## near-interfacial oxygen vacancy in the Al<sub>2</sub>SiO<sub>5</sub>/GaN(0001) system, 3.7 Å into the amorphous Al2SiO5 from interface 2, the N face, (000-1), of GaN against Al2SiO5, at a site bonded to 1 Al + 1 Si
HISS results
remark: one site in one model; a metastable level in HSE06; includes a wider rearrangement of the stack; not converged with the cell's size; a lower structure may be missing; the same calculation in HSE06 missed its lab check
transition level above valence band of GaN (+2/+1): 3.95 eV

## an N dangling bond (backed by three Ga) with added F near the interface of SiO2 on the polar faces of GaN, 1.1 Å into the GaN from interface 2, the N face, (000-1), of GaN against SiO2
HISS results
remark: one site in one model; a lower structure may be missing; the passivant doesn't stay bonded at the defect; the defect moves or rebonds away from this site; the same calculation in HSE06 missed its lab check
transition level above valence band of GaN (-1/-2): 2.70 eV